Task: estimate the BEEF-vdW on rev-vdW-DF2 geometries result for an ordered monolayer of the phosphonic acid C10H6F17O3P (R-PO(OH)2 → RPO3H* + H*, R = 1H,1H,2H,2H-perfluorodecyl, H* on a surface anion) on alpha-phase Al2O3 with a clean exposed (1-102) plane (packing density 3.08 molecules/nm², 3 per supercell) (remark: this kind of calculation missed its lab check; such changes were mostly too negative; protons moved, so the layer isn't quite the equation's product).
Answer: work function shift relative to the uncoated surface, from the vacuum potential step in the absence of band bending 0.80 eV

Q: What does BEEF-vdW on rev-vdW-DF2 geometries give for an ordered monolayer of the thiol C12H23F3S (R-SH → RS* + ½ H2, R = 12,12,12-trifluorododecyl) on bare RuAl(110) (3.19 molecules per nm², 2 per cell) (remark: this kind of calculation missed its lab check; r2SCAN+rVV10's magnetism here may be an artefact; such changes were mostly too negative)?
A: The work function difference (coated minus uncoated) is 0.00 eV.

Task: estimate the BEEF-vdW on rev-vdW-DF2 geometries result for an ordered monolayer of the phosphonic acid C10H6F17O3P (R-PO(OH)2 → RPO3* + H2, R = 1H,1H,2H,2H-perfluorodecyl) on bare Ta(110) (3.26 molecules per nm², 1 per cell) (remark: this kind of calculation missed its lab check; such changes were mostly too negative).
Answer: work function difference (coated minus uncoated) -0.76 eV

Q: What does BEEF-vdW on rev-vdW-DF2 geometries give for an ordered monolayer of the thiol C6H6S (R-SH → RS* + H*, R = phenyl, H* on a surface anion) on bare rutile TiO2(110) (5.23 molecules per nm², 2 per cell) (remark: this kind of calculation missed its lab check; sensitive to the slab's thickness; such changes were mostly too negative; not every molecule is bonded to the surface; protons moved, so the layer isn't quite the equation's product)?
A: The work function shift relative to the uncoated surface, from the vacuum potential step in the absence of band bending is -0.56 eV.

Task: estimate the rev-vdW-DF2 result for an ordered monolayer of the amine C8H19N (R-NH2 → RNH2*, R = octyl) on adsorbate-free Ir(111) surface (packing density 3.93 molecules/nm², 1 per supercell) (remark: this kind of calculation missed its lab check; such changes were mostly too negative).
Answer: work function difference (coated minus uncoated) -3.11 eV

Task: estimate the r2SCAN+rVV10 on rev-vdW-DF2 geometries result for an ordered monolayer of the amine C18H39N (R-NH2 → RNH2*, R = octadecyl) on bare tetragonal SrTiO3(001), SrO-ended (packing density 3.3 molecules/nm², 1 per supercell) (remark: this kind of calculation missed its lab check; such changes were mostly too negative).
Answer: work function shift relative to the uncoated surface, from the vacuum potential step in the absence of band bending 0.27 eV

Q: What does BEEF-vdW on rev-vdW-DF2 geometries give for an ordered monolayer of the alkyne C12H5F17 (R-C≡CH → RCC* + ½ H2, R = 1H,1H,2H,2H-perfluorodecyl) on adsorbate-free Ag(111) surface (packing density 3.47 molecules/nm², 1 per supercell) (remark: this kind of calculation missed its lab check; such changes were mostly too negative)?
A: The work function difference (coated minus uncoated) is 0.57 eV.

Task: estimate the optB88-vdW on rev-vdW-DF2 geometries result for an ordered monolayer of the sulfonic acid C6H6O3S (R-SO3H → RSO3* + ½ H2, R = phenyl) on adsorbate-free Cu(100) surface (packing density 4.51 molecules/nm², 2 per supercell) (remark: this kind of calculation missed its lab check; such changes were mostly too negative; noisy by about 0.05 eV).
Answer: work function difference (coated minus uncoated) -1.98 eV

Task: estimate the optB88-vdW on rev-vdW-DF2 geometries result for an ordered monolayer of the amine C4H11N (R-NH2 → RNH2*, R = butyl) on ZrO2(001) (monoclinic, clean surface) (packing density 3.73 molecules/nm², 1 per supercell) (remark: this kind of calculation missed its lab check; such changes were mostly too negative; the surface may rebuild to a lower form).
Answer: work function shift relative to the uncoated surface, from the vacuum potential step in the absence of band bending -2.35 eV

Task: estimate the rev-vdW-DF2 result for an ordered monolayer of the alkene C12H7F17 (Si-H* + R-CH=CH2 → Si-CH2CH2R*, R = 1H,1H,2H,2H-perfluorodecyl) on Si(110) with a full monolayer of atomic H in atop positions (packing density 3.19 molecules/nm², 2 per supercell) (remark: this kind of calculation missed its lab check; such changes were mostly too negative).
Answer: work function shift relative to the uncoated surface, from the vacuum potential step in the absence of band bending 0.61 eV

Q: What does optB88-vdW on rev-vdW-DF2 geometries give for an ordered monolayer of the carboxylic acid C7H5F9O2 (R-COOH → RCOO* + H*, R = 1H,1H,2H,2H-perfluorohexyl, H* on a surface anion) on HfO2(001) (monoclinic, clean surface) (packing density 2.53 molecules/nm², 2 per supercell) (remark: this kind of calculation missed its lab check; such changes were mostly too negative; the surface may rebuild to a lower form; includes a rearrangement of the surface)?
A: The work function shift relative to the uncoated surface, from the vacuum potential step in the absence of band bending is -1.31 eV.

Task: estimate the r2SCAN+rVV10 on rev-vdW-DF2 geometries result for an ordered monolayer of the carboxylic acid C11H5F17O2 (R-COOH → RCOO* + H*, R = 1H,1H,2H,2H-perfluorodecyl, H* on a surface anion) on uncoated MgO(100) substrate (packing density 2.84 molecules/nm², 1 per supercell) (remark: this kind of calculation missed its lab check; such changes were mostly too negative).
Answer: work function shift relative to the uncoated surface, from the vacuum potential step in the absence of band bending 2.18 eV

Task: estimate the optB88-vdW on rev-vdW-DF2 geometries result for an ordered monolayer of the carboxylic acid C13H23F3O2 (R-COOH → RCOO* + ½ H2, R = 12,12,12-trifluorododecyl) on adsorbate-free Rh(111) surface (packing density 3.22 molecules/nm², 1 per supercell) (remark: this kind of calculation missed its lab check; such changes were mostly too negative; noisy by about 0.05 eV).
Answer: work function difference (coated minus uncoated) -0.75 eV

Q: What does r2SCAN+rVV10 on rev-vdW-DF2 geometries give for an ordered monolayer of the alkyne C20H38 (R-C≡CH → RCC* + ½ H2, R = octadecyl) on bare Ni(111) (4.81 molecules per nm², 1 per cell) (remark: this kind of calculation missed its lab check; such changes were mostly too negative)?
A: The work function difference (coated minus uncoated) is -1.27 eV.

Task: estimate the optB88-vdW on rev-vdW-DF2 geometries result for an ordered monolayer of the sulfonic acid C4H10O3S (R-SO3H → RSO3* + H*, R = butyl, H* on a surface anion) on bare RuO2(110) (2.55 molecules per nm², 1 per cell) (remark: this kind of calculation missed its lab check; r2SCAN+rVV10's magnetism here may be an artefact; such changes were mostly too negative; noisy by about 0.05 eV; without spin, though the layer may be magnetic).
Answer: work function difference (coated minus uncoated) -0.25 eV

Task: estimate the r2SCAN+rVV10 on rev-vdW-DF2 geometries result for an ordered monolayer of the carboxylic acid C13H26O2 (R-COOH → RCOO* + H*, R = dodecyl, H* on a surface anion) on bare rutile SnO2(110) (3.11 molecules per nm², 2 per cell) (remark: this kind of calculation missed its lab check; sensitive to the slab's thickness; such changes were mostly too negative).
Answer: work function shift relative to the uncoated surface, from the vacuum potential step in the absence of band bending -1.79 eV